{"formula": "methyl-terminated amorphous SiO₂ with residual OH (2.8 Si-CH₃ and 1.4 OH per nm²), a model of SiOCH", "case": "(1-ethyl-1,4-cyclohexadiene)(ethylbenzene)ruthenium adsorbed on a full inhibitor layer of acetic acid (bound by AcOH + OH* → C2H3O2* + H2O; 0.7 per nm²), 1.45 nm² supercell, gas pressure 10 Pa", "xc": "transition-state theory on HSE06-D3(BJ)//r2SCAN+rVV10", "remark": "not checked against measurements; crowded by its periodic images; one patch of a glass that a learned potential made; the slab may have a lower form; with estimated vibrations", "log10 θ_mol,eq (fractional, non-reactive) at 250 °C": -7.3}